Simulation summary

| Compound | System | Method | Remark | Shortest adsorbate–surface Cl–Zn distance [Å] | Shortest adsorbate–surface Si–F distance [Å] | Largest adsorption-induced change in Si-Cl bond length [Å] | Largest adsorption-induced change in Si-H bond length [Å] |
|---|---|---|---|---|---|---|---|
| SiH2Cl2 on the fluorinated (0001) surface of wurtzite ZnO, bridging F density 5.6 nm⁻² | undissociated, 0.92 molecules/nm² | r2SCAN+rVV10 | the slab has an unscreened polarization field; at best metastable, as a reacted form is lower in r2SCAN+rVV10; a bond of the surface opens | 2.35 | 1.70 | 0.345 | 0.023 |